{"compound": "rubidium platinum sulfide (RbPt₂S₃)", "space_group": "R3̄m", "method": "r2SCAN+rVV10 with independent particles and r2SCAN+rVV10's gap, where absorption reaches 1 per μm", "optical absorption edge taken at α = 1 μm⁻¹ [eV]": 1.47}
{"compound": "NaMgAl(CN2)F4", "space_group": "Pnma", "system": "gap: HSE06, wavelength: 546, thickness: 500", "method": "r2SCAN with independent particles and HSE06's gap, where absorption reaches 1 per μm", "remark": "0.91 eV above the gap", "optical absorption edge taken at α = 1 μm⁻¹ [eV]": 6.73}
{"compound": "Ca₃SbAs", "space_group": "R3̄", "method": "r2SCAN with independent particles and r2SCAN's gap, where absorption reaches 1 per μm", "remark": "by direct transitions alone, 0.16 eV above the indirect gap", "optical absorption edge taken at α = 1 μm⁻¹ [eV]": 1.88}
{"compound": "gallium aluminum antimonide (GaAlSb₂)", "space_group": "R3m", "method": "r2SCAN+rVV10 with independent particles and r2SCAN+rVV10's gap, where absorption reaches 1 per μm", "optical absorption edge taken at α = 1 μm⁻¹ [eV]": 0.87}
{"compound": "Na₃Li₂Ge₂S₅", "space_group": "P1̄", "system": "gap: HSE06, wavelength: 589, thickness: 500", "method": "r2SCAN with independent particles and HSE06's gap, where absorption reaches 1 per μm", "optical absorption edge taken at α = 1 μm⁻¹ [eV]": 2.67}
{"compound": "potassium yttrium telluride (KYTe₂)", "space_group": "R3̄m", "method": "r2SCAN+rVV10 with independent particles and HSE06's gap, where absorption reaches 1 per μm", "remark": "by direct transitions alone, 1.05 eV above the indirect gap", "optical absorption edge taken at α = 1 μm⁻¹ [eV]": 3.02}
{"compound": "cubic cesium potassium antimonide", "method": "an independent-particle absorption spectrum (r2SCAN, shifted to HSE06's gap)", "optical absorption edge taken at α = 1 μm⁻¹ [eV]": 1.65, "high-frequency dielectric constant ε∞ in the independent-particle approximation": 6.58, "difference in optical absorption threshold between polarizations [eV]": 0.00, "theoretical offset of the absorption edge above Eg [eV]": 0.04}
{"compound": "Rb₃SnP₃S₈", "space_group": "Cmcm", "method": "r2SCAN with independent particles and HSE06's gap, where absorption reaches 1 per μm", "remark": "by direct transitions alone, 0.41 eV above the indirect gap", "optical absorption edge taken at α = 1 μm⁻¹ [eV]": 2.53}